Computed values

| crystal | symmetry | theory | theoretical band gap [eV] |
|---|---|---|---|
| Ca3LaP3 | P213 | HSE06 hybrid DFT | 1.89 |